First-principles data

According to PBEsol, RuCo4Ni2 (Cm) (-0.8% biaxial strain in the (010) plane) has a d_max from Ru to its first coordination shell of 2.517 Å and a strain perpendicular to the (010) plane of 0.548 %.